DFT results

Formula	Symmetry	Method	Remark	Formation energy from the elements [eV atom⁻¹]
Fe3RuZn12	Amm2	PET-OMat-S (machine-learned potential)	not the ground state	-0.04
ordered Cd0.5Hg0.5Se0.25Te0.75	P-4m2	r²SCAN+D4+SOC	-	-0.41
CaAgBi	Pnma	GGA-PBEsol	-	-0.58
Hf2Ti5N7	R-3m	LDA	doubtful: it includes the strain energy of another functional's geometry	-2.39